Simulation summary

## Pt₅SSe₈Te (space group #156)
r2SCAN meta-GGA results
density of electronic states g(E) within roughly 0.4 eV on either side of the Fermi level: 0.249 states/eV per atom

## Hf5Mn4Ru (space group P4/mmm), (110) surface, 6.7 Å film
r2SCAN meta-GGA results
work function φ: 4.2 eV

## CsBeF3 (space group P212121), (100) surface, 9.6 Å film
HSE06 hybrid DFT results
EA: 0.6 eV

## CaZnIn₅ (space group #123), Na substituting for Ca, 1 of 4 replaced
HSE06 hybrid DFT results
density of electronic states g(E) within roughly 0.4 eV on either side of the Fermi level: 0.388 states/eV per atom